Formula; Symmetry; System; Functional; Remark; Substitution energy E_sub [eV]
W₂TiMoS₈ (tungsten titanium molybdenum sulfide); No. 156; bismuth incorporated on the molybdenum sublattice (Bi_Mo), sublattice concentration 1/4; r2SCAN+rVV10+SOC; -; 6.75
zinc indium selenide; No. 141; silver incorporated on the zinc sublattice (Ag_Zn), sublattice concentration 1/4; DFT-PBEsol; -; 1.39
wolframite-type scandium tantalate; -; arsenic incorporated on the oxygen sublattice (As_O) (next to 2 Sc and 1 Ta), sublattice concentration 1/16; r2SCAN+D3(BJ); doubtful: it includes the strain energy of another functional's geometry; 8.58
intermetallic Ti₂MoCo; No. 123; nickel incorporated on the cobalt sublattice (Ni_Co), sublattice concentration 1/8; MACE-MPA-0 (machine-learned potential); -; -0.06
β-diniobium carbide; -; chromium incorporated on the niobium sublattice (Cr_Nb), sublattice concentration 1/18; DFT-r2SCAN; -; 1.51
Hf4In2BN; P-3m1; Pb substituting for In, 1 in 8; PET-OMat-S (machine-learned potential); -; 0.22
weberite-type Na₂NiGaF₇; -; cadmium incorporated on the sodium sublattice (Cd_Na) (site 1 of 2), sublattice concentration 1/8; DFT-PBEsol; not the ground state; 3.55
intermetallic Mg₅Al₉; No. 166; silicon incorporated on the aluminum sublattice (Si_Al) (site 1 of 3), sublattice concentration 1/36; optB86b-vdW; doubtful: it includes the strain energy of another functional's geometry; 0.27
Mg₅ZnO₆ (magnesium zinc oxide); No. 155; phosphorus incorporated on the oxygen sublattice (P_O) (site 1 of 3), sublattice concentration 1/24; DFT-r2SCAN; -; 8.79
intermetallic SrIrZn₂; No. 194; gold incorporated on the zinc sublattice (Au_Zn), sublattice concentration 1/16; r2SCAN+SOC; doubtful: it includes the strain energy of another functional's geometry; 0.00
intermetallic Sr₂Pt₄Zn₃Ga; No. 21; aluminum incorporated on the zinc sublattice (Al_Zn) (4-fold site), sublattice concentration 1/9; DFT-HSE06; -; -0.79
potassium fluoride; No. 221; chlorine incorporated on the fluorine sublattice (Cl_F), sublattice concentration 1/16; DFT-HSE06; -; 2.08
intermetallic Ag₇Al; No. 47; lead incorporated on the silver sublattice (Pb_Ag) (site 3 of 4), sublattice concentration 1/28; TM; doubtful: it includes the strain energy of another functional's geometry; 0.60
V₂Te (vanadium telluride); No. 129; nitrogen incorporated on the tellurium sublattice (N_Te), sublattice concentration 1/8; rVV10; -; -1.45
HfTiV₂Ge₂ (hafnium titanium vanadium germanide); No. 107; tantalum incorporated on the vanadium sublattice (Ta_V), sublattice concentration 1/10; r2SCAN+SOC; doubtful: it includes the strain energy of another functional's geometry; 0.18
SrGa₂Se₂Te₂; No. 66; antimony incorporated on the selenium sublattice (Sb_Se), sublattice concentration 1/8; r2SCAN+rVV10; doubtful: it includes the strain energy of another functional's geometry; 2.26